Simulation summary

We ran HISS on NbMn (Pm-3m) and found that its density of states within about 0.4 eV of the Fermi level is 0.252 states/eV per atom. We ran SCAN on a neutral Pb vacancy in La3PbC (Pm-3m) (40-atom cell) and found that its density of states within about 0.4 eV of the Fermi level is 0.640 states/eV per atom. When S substituting for Sb in Al6P5Sb (C2) (1 in 4) is calculated with DFT-HSE06 (remark: doubtful: it includes the strain energy of another functional's geometry), the substitution energy is -0.72 eV. We ran DFT (LDA) on W substituting for Se (W<sub>Se</sub>) in β-indium monoselenide (1 in 16) and found that its net spin moment of the cell is 0.001 μB and its largest spin moment on one atom is 0.000 μB.